DFT results

According to transition-state theory on r2SCAN+rVV10 (no better than guessing on published processes), the initial uptake of (1-ethyl-1,4-cyclohexadiene)(ethylbenzene)ruthenium with no inhibitor on TiN(111) bearing a full monolayer of O on the next N sites, one third of them capped with H, vs. amorphous SiO2 at 4.1 OH/nm² (precursor partial pressure 10 Pa) (remark: this method missed its lab check on sticking probabilities; first steps on ideal surfaces, not a film's selectivity; one patch of a glass that a learned potential made; the limits are for a further step that takes 1 s or no time; the reference surface relaxed to a lower form; the slab has a lower form; this approach missed its lab check on selectivity; uptake on SiO2 is rough; uptake on oxidised TiN is rough) has a lower limit of log10(uptake rate on oxidized TiN / uptake rate on SiO2) at 150 °C of -8.7, a lower limit of log10(uptake rate on oxidized TiN / uptake rate on SiO2) at 350 °C of -7.6, an upper bound of the log10 uptake-rate ratio of oxidised TiN to SiO2 at 150 °C of 4.4 and an upper bound of the log10 uptake-rate ratio of oxidised TiN to SiO2 at 350 °C of 0.0.